DFT results

HgSTe₄Zn₄ (R3m), (112̄0) slab, d_slab = 8.5 Å by rev-vdW-DF2 -> ionization energy 5.4 eV
CaLa₃Pt₂ (Pmc2₁), neutral lanthanum monovacancy (site 1 of 3), 24-atom simulation cell by DFT-PBEsol -> density of states within about 0.4 eV of the Fermi energy 0.929 states/eV per atom
S₂Se₃TeZn₆ (P4̄m2), neutral selenium monovacancy (site 2 of 2), 24-atom simulation cell by DFT-HSE06 -> average outward displacement of the defect's nearest neighbors -0.089 Å, max. displacement of host atoms 0.760 Å
Pb₁₀SSe₈Te (P1̄) by DFT-r2SCAN -> ΔH_mix relative to Pb₅SSe₄ (C2/m) and Pb₅TeSe₄ (C2/m) 3.683 meV atom⁻¹
In₂MgSr₈ (Immm), aluminum-on-indium substitution, 1-in-6 replacement by r2SCAN+SOC (remark: doubtful: it includes the strain energy of another functional's geometry) -> substitution energy 1.0 eV
RhCuZn6 (Pmm2), neutral Cu vacancy, 32-atom cell, from the pure elements by DFT (LDA) (remark: doubtful: it includes the strain energy of another functional's geometry) -> E_f 1.3 eV
Ag₄Ba₃La (P4/mmm), (110) slab, d_slab = 8.3 Å by HISS (remark: doubtful: it includes the strain energy of another functional's geometry) -> surface energy per unit area 0.5 J/m²
Mo₃Ta₂ (R3̄m), neutral tantalum monovacancy, 35-atom simulation cell by WC -> density of states within about 0.4 eV of the Fermi energy 0.655 states/eV per atom
BaCuO₆Te (P312), (112̄0) slab, d_slab = 7.7 Å by SG4 -> density of states within about 0.2 eV of the Fermi energy 0.676 states/eV per atom
Ba₂O₆SrTa (C2/m) by DFT-r2SCAN -> minimum atomic pair distance r_min 1.990 Å
Al₃MgRh₄ (P4/mmm), neutral magnesium monovacancy, relative to the pure elements, supercell of 32 atoms by r2SCAN+SOC -> E_f 2.7 eV
CaCu₂Zr (P4/mmm), neutral copper-on-zirconium antisite defect, relative to the pure elements, supercell of 32 atoms by DFT-r2SCAN -> E_f 1.0 eV